Simulation summary

formula & space group & case & method & remark & result \\
\hline
K$_{3}$AsP$_{2}$ & C2/c, #15 & ε_[100] = -0.8%, uniaxial & DFT (LDA) & - & volume 30.2 Å³/atom \\
Rh$_{4}$Au$_{2}$Ni$_{5}$ & P-1, #2 & - & HISS & - & D(E) averaged from about 0.4 eV below to about 0.4 eV above E$_{F}$ 0.293 states/eV per atom; spin polarization ratio near the Fermi energy -30.86 %; largest local magnetic moment (spin contribution) 1.192 Bohr magnetons \\
MnFe$_{3}$PtNi & Pmm2, #25 & - & TM & doubtful & net spin moment 0.98 Bohr magnetons per atom \\
Ta$_{3}$W$_{4}$ & I4/mmm, #139 & - & hybrid DFT (HSE06) & - & D(E) averaged from about 0.2 eV below to about 0.2 eV above E$_{F}$ 0.523 states/eV per atom \\
NbW$_{2}$Mo$_{8}$ & C2/m, #12 & - & DFT (r2SCAN) & - & D(E) averaged from about 0.4 eV below to about 0.4 eV above E$_{F}$ 0.521 states/eV per atom \\
ZnHfN2 & I41/amd & - & hybrid DFT (HSE06) & - & strong-absorption onset (α = 10 μm⁻¹) 3.913 eV; spectral reflectance at 589 nm 23.64 %; real part of the complex refractive index at 589 nm 2.892; k (589 nm) 0.000; real part of the complex refractive index at 193 nm 2.393; k (193 nm) 2.006 \\
Fe6GaGe & P-6m2 & -1% biaxial strain in the (0001) plane & DFT-PBEsol & - & net spin moment 1.55 Bohr magnetons per atom \\
NbN & Fm-3m & - & DFT-PBEsol & doubtful & D(E) averaged from about 0.2 eV below to about 0.2 eV above E$_{F}$ 0.434 states/eV per atom \\